Formula	Space group	System	Method	Result
ilmenite-type CuVO₃	No. 148	-	AMSET without the carriers' screening of phonons (r²SCAN's bands fitted to HSE06's, with spin-orbit coupling)	mobility of holes at 600 K by AMSET 1 cm²/(V s); peak power factor with holes at 600 K by AMSET 9.2 μW/(cm K²); Seebeck coefficient with 10¹⁹ holes per cm³ at 600 K by AMSET 637 μV/K; peak figure of merit with holes at 600 K for an assumed lattice 0.50; mobility of holes at 600 K by AMSET along the second-best axis 1 cm²/(V s); rate at which polar phonons scatter holes in the pure crystal at 600 K 157.7 per ps
tetragonal CuAu₃Ga₂Al₂Te₈	No. 81	temperature: 600, bands: hse06, carriers: holes, doping: 19	AMSET without the carriers' screening of phonons (r²SCAN's bands fitted to HSE06's, with spin-orbit coupling)	mobility of holes at 600 K by AMSET 61 cm²/(V s); mobility of holes at 600 K by AMSET along the second-best axis 57 cm²/(V s); share of polar phonons in the pure crystal's scattering of holes at 600 K 96 %; rate at which polar phonons scatter holes in the pure crystal at 600 K 57.1 per ps; mobility with 10¹⁹ holes per cm³ at 600 K by AMSET 49 cm²/(V s); conductivity with 10¹⁹ holes per cm³ at 600 K by AMSET 79 S/cm
monoclinic Cu₂ZnGeTe₄	No. 7	temperature: 600, bands: hse06, carriers: holes, doping: 19	AMSET without the carriers' screening of phonons (r²SCAN's bands fitted to HSE06's, with spin-orbit coupling)	mobility of holes at 600 K by AMSET 146 cm²/(V s); mobility of holes at 600 K by AMSET along the second-best axis 162 cm²/(V s); share of polar phonons in the pure crystal's scattering of holes at 600 K 87 %; rate at which polar phonons scatter holes in the pure crystal at 600 K 21.6 per ps; mobility with 10¹⁹ holes per cm³ at 600 K by AMSET 96 cm²/(V s); conductivity with 10¹⁹ holes per cm³ at 600 K by AMSET 155 S/cm
monoclinic Ru₂GeSi	No. 4	temperature: 600, carriers: holes, doping: 19	AMSET, without screening, in r²SCAN with spin-orbit coupling	mobility of holes at 600 K by AMSET 21 cm²/(V s); Seebeck coefficient with 10¹⁹ holes per cm³ at 600 K by AMSET -41 μV/K; peak power factor with holes at 600 K by AMSET 85.5 μW/(cm K²)
tetragonal AuAlGeTe₄	No. 82	temperature: 600, bands: hse06, carriers: holes, doping: 19	AMSET without the carriers' screening of phonons (r²SCAN's bands fitted to HSE06's, with spin-orbit coupling)	mobility of holes at 600 K by AMSET 173 cm²/(V s); mobility of holes at 600 K by AMSET along the second-best axis 190 cm²/(V s); share of polar phonons in the pure crystal's scattering of holes at 600 K 89 %; rate at which polar phonons scatter holes in the pure crystal at 600 K 26.3 per ps; mobility with 10¹⁹ holes per cm³ at 600 K by AMSET 109 cm²/(V s); conductivity with 10¹⁹ holes per cm³ at 600 K by AMSET 174 S/cm
rhombohedral Ba₃BiN	No. 166	temperature: 600, bands: hse06, carriers: holes, doping: 19	AMSET without the carriers' screening of phonons (r²SCAN's bands fitted to HSE06's, with spin-orbit coupling)	mobility of holes at 600 K by AMSET 34 cm²/(V s); mobility of holes at 600 K by AMSET along the second-best axis 40 cm²/(V s); share of polar phonons in the pure crystal's scattering of holes at 600 K 99 %; rate at which polar phonons scatter holes in the pure crystal at 600 K 165.5 per ps; mobility with 10¹⁹ holes per cm³ at 600 K by AMSET 32 cm²/(V s); conductivity with 10¹⁹ holes per cm³ at 600 K by AMSET 51 S/cm
monoclinic GaAl₂Sb₃	No. 9	-	AMSET without the carriers' screening of phonons (r²SCAN's bands fitted to HSE06's, with spin-orbit coupling)	mobility of holes at 600 K by AMSET 226 cm²/(V s); peak power factor with holes at 600 K by AMSET 34.5 μW/(cm K²); Seebeck coefficient with 10¹⁹ holes per cm³ at 600 K by AMSET 329 μV/K; peak figure of merit with holes at 600 K for an assumed lattice 1.18; mobility of holes at 600 K by AMSET along the second-best axis 229 cm²/(V s); rate at which polar phonons scatter holes in the pure crystal at 600 K 17.4 per ps
rhombohedral Pb₂P₂Se₆	No. 148	temperature: 600, bands: hse06, carriers: holes, doping: 19	AMSET without the carriers' screening of phonons (r²SCAN's bands fitted to HSE06's, with spin-orbit coupling)	mobility of holes at 600 K by AMSET 5 cm²/(V s); mobility of holes at 600 K by AMSET along the second-best axis 6 cm²/(V s); share of polar phonons in the pure crystal's scattering of holes at 600 K 93 %; rate at which polar phonons scatter holes in the pure crystal at 600 K 381.5 per ps; mobility with 10¹⁹ holes per cm³ at 600 K by AMSET 4 cm²/(V s); conductivity with 10¹⁹ holes per cm³ at 600 K by AMSET 7 S/cm
Th3P4-type Th₃Sb₄	-	temperature: 600, bands: hse06, carriers: holes, doping: 19	AMSET without the carriers' screening of phonons (r²SCAN's bands fitted to HSE06's, with spin-orbit coupling)	mobility of holes at 600 K by AMSET 122 cm²/(V s); mobility of holes at 600 K by AMSET along the second-best axis 122 cm²/(V s); share of polar phonons in the pure crystal's scattering of holes at 600 K 94 %; rate at which polar phonons scatter holes in the pure crystal at 600 K 30.1 per ps; mobility with 10¹⁹ holes per cm³ at 600 K by AMSET 116 cm²/(V s); conductivity with 10¹⁹ holes per cm³ at 600 K by AMSET 878 S/cm
marcasite-type RuP2	Pnnm	-	AMSET without the carriers' screening of phonons (r²SCAN's bands fitted to HSE06's, with spin-orbit coupling)	mobility of holes at 600 K by AMSET 163 cm²/(V s); peak power factor with holes at 600 K by AMSET 69.2 μW/(cm K²); Seebeck coefficient with 10¹⁹ holes per cm³ at 600 K by AMSET 375 μV/K; peak figure of merit with holes at 600 K for an assumed lattice 1.85; mobility of holes at 600 K by AMSET along the second-best axis 150 cm²/(V s); rate at which polar phonons scatter holes in the pure crystal at 600 K 30.4 per ps
In3AsSe3	Cm	-	AMSET without the carriers' screening of phonons (r²SCAN's bands fitted to HSE06's, with spin-orbit coupling)	mobility of holes at 600 K by AMSET 6 cm²/(V s); peak power factor with holes at 600 K by AMSET 6.3 μW/(cm K²); Seebeck coefficient with 10¹⁹ holes per cm³ at 600 K by AMSET 456 μV/K; peak figure of merit with holes at 600 K for an assumed lattice 0.33; mobility of holes at 600 K by AMSET along the second-best axis 1 cm²/(V s); rate at which polar phonons scatter holes in the pure crystal at 600 K 305.1 per ps
rhombohedral GaGe₂AsTe₆	No. 146	temperature: 600, bands: hse06, carriers: holes, doping: 19	AMSET without the carriers' screening of phonons (r²SCAN's bands fitted to HSE06's, with spin-orbit coupling)	mobility of holes at 600 K by AMSET 40 cm²/(V s); mobility of holes at 600 K by AMSET along the second-best axis 58 cm²/(V s); share of polar phonons in the pure crystal's scattering of holes at 600 K 89 %; rate at which polar phonons scatter holes in the pure crystal at 600 K 81.5 per ps; mobility with 10¹⁹ holes per cm³ at 600 K by AMSET 32 cm²/(V s); conductivity with 10¹⁹ holes per cm³ at 600 K by AMSET 52 S/cm